Calculated properties

rev-vdW-DF2 run on WF6 adsorbed on the bare W2N(001) surface (tetragonal, β-Mo2N structure), molecularly adsorbed at 0.68 per nm² (remark: partly dissociated, with a bond stretched by over 18%; the surface is metastable, as it has a lower form) finished: shortest bond from adsorbed W to substrate W = 2.64 angstrom